When double perovskite Sr2CuOsO6 is calculated with PBEsol, the density of states within about 0.2 eV of the Fermi level is 0.514 states/eV per atom, the spin polarisation near the Fermi level is 87.55 % and the largest spin moment on one atom is 0.691 μB. When the (11-20) surface of Sc2Au4ZnGa (space group R-3m) (4.6 Å film) is calculated with r2SCAN, the density of states within about 0.2 eV of the Fermi level is 0.576 states/eV per atom. When a film with its surfaces parallel to the (101) planes of Mg3RhAg2 (≈9-Å-thick layer with the outermost Ag substituted by Au, indices in the ordered crystal's lattice basis) is calculated with PBEsol, the density of states within about 0.2 eV of the Fermi level is 0.389 states/eV per atom. When Ni5Al3 (100) (space group Pbam) (t_film = 4.9 Å) is calculated with r2SCAN+rVV10, the density of states within about 0.2 eV of the Fermi level is 0.776 states/eV per atom. When RhNi2Zn3 (101) (space group P4/mmm) (t_film = 11.0 Å) is calculated with AM05, the density of states within about 0.2 eV of the Fermi level is 0.519 states/eV per atom. When the (101) surface of Cu2O (space group P43212) (3.5 Å film) is calculated with BEEF-vdW, the density of states within about 0.2 eV of the Fermi level is 0.671 states/eV per atom. We ran PBEsol on the (11-20) surface of CoNi2Cu (space group R-3m) (3.7 Å film) and found that its density of states within about 0.2 eV of the Fermi level is 1.364 states/eV per atom, its spin polarisation near the Fermi level is -75.13 % and its largest spin moment on one atom is 1.952 μB. We ran HSE06 on the (010) surface of VIr5 (space group Cmmm) (11.4 Å film) and found that its density of states within about 0.2 eV of the Fermi level is 0.651 states/eV per atom. When the (110) surface of SrLaAuGe (space group F-43m) (7.9 Å film) is calculated with HSE06, the density of states within about 0.2 eV of the Fermi level is 0.164 states/eV per atom. We ran HSE06 on PdNiSn4 (001) (space group P21/c) (t_film = 10.2 Å) and found that its density of states within about 0.2 eV of the Fermi level is 0.310 states/eV per atom. We ran SCAN+rVV10 on Ta5Ru (100) (space group C2/m) (t_film = 9.7 Å) and found that its density of states within about 0.2 eV of the Fermi level is 0.929 states/eV per atom. When TiCoNiZn (110) (space group F-43m) (t_film = 4.1 Å) is calculated with OFR2, the density of states within about 0.2 eV of the Fermi level is 0.695 states/eV per atom. When Hf2TiNbN4 (100) (space group I-4m2) (t_film = 11.0 Å) is calculated with r2SCAN, the density of states within about 0.2 eV of the Fermi level is 0.386 states/eV per atom. We ran PBEsol on Fe6SiGe2 (space group P-62m) and found that its density of states within about 0.2 eV of the Fermi level is 0.656 states/eV per atom, its spin polarisation near the Fermi level is -56.85 %, its shear modulus (Hill average) is 66.23 GPa, its Young's modulus (Hill average) is 178.5 GPa, its elastic constant C11 is 308.9 GPa and its elastic constant C12 is 159.4 GPa. When Mg3Hf3Zr (0001) (space group P63/m) (t_film = 12.3 Å) is calculated with HSE06, the density of states within about 0.2 eV of the Fermi level is 0.677 states/eV per atom. We ran r2SCAN+SOC on the (110) surface of RuH (space group Fm-3m) (9.8 Å film) and found that its density of states within about 0.2 eV of the Fermi level is 0.751 states/eV per atom.